Simulation summary

Crystal; Space group; Theory; Heat of formation [eV atom⁻¹]
Pd2BiSb; Pbcm; r²SCAN; -0.37
SrLaIn4; Imm2; r²SCAN; -0.61